First-principles data

GGA-PBEsol gives the (100) surface of FrLiMgTe2 in I-4m2 (13.9 Å film) a conduction band minimum below the vacuum level of 2.86 eV.
sX-LDA predicts that Rb2PdCl3I(110) in Amm2, No. 38 (d_slab = 4.1 Å) has a conduction band minimum below the vacuum level of 3.73 eV.
r2SCAN+D3(BJ) gives an ultrathin sheet of RhTeBr in P3m1, No. 156 (2 ML) (remark: doubtful) a conduction band minimum below the vacuum level of 3.96 eV.
LDA gives the (110) surface plane of rubidium cobalt hydride (Rb3CoH6) in Fm-3m, No. 225 (d_slab = 11.9 Å) a conduction band minimum below the vacuum level of 1.81 eV.
r²SCAN gives the (001) surface plane of CuZrF6 (copper(II) hexafluorozirconate) in C2/m, No. 12 (d_slab = 12.4 Å) a conduction band minimum below the vacuum level of 7.18 eV.
LDA gives the (100) surface plane of sodium silver fluoride (NaAgF2) in C2/m, No. 12 (d_slab = 8.2 Å) a conduction band minimum below the vacuum level of 4.18 eV.
revTPSS predicts that the (11-20) surface plane of sodium mercury phosphide (Na4HgP2) in R-3m, No. 166 (d_slab = 5.0 Å) has a conduction band minimum below the vacuum level of 1.94 eV.
LDA predicts that the (100) surface plane of strontium telluride (SrTe3) in P-421m, No. 113 (d_slab = 11.6 Å) has a conduction band minimum below the vacuum level of 4.33 eV.